Calculated properties

Compound  Space group  Case  Functional  Remark  Result
VRuAg2 (101) surface  P4/nmm  8.6 Å thick  PET-OMAD-S (machine-learned potential)  -  surface formation energy 1.94 J/m^2
Bi3AsS3  P2_1/m  Ge on the As site (GeAs), 1 of 4 replaced  HSE06  doubtful: it includes the strain energy of another functional's geometry  substitution energy 1.50 eV